First-principles data

| formula | symmetry | system | theory | remark | result |
|---|---|---|---|---|---|
| In4NAs3 | Pmm2 | +2% biaxial strain in the (010) plane | TPSS | doubtful: the average over energy may be far from the value at the Fermi level itself, and can even change the other way | density of states within about 0.2 eV of the Fermi energy 0.047 states/eV per atom |
| GaSb3SeTe5 | Imm2 | +2% uniaxial strain along [010] | GGA-PBEsol | - | density of states within about 0.2 eV of the Fermi energy 0.472 states/eV per atom; strain-induced change in total energy 4.526 meV/atom; σ (uniaxial, tension positive) 2.325 GPa |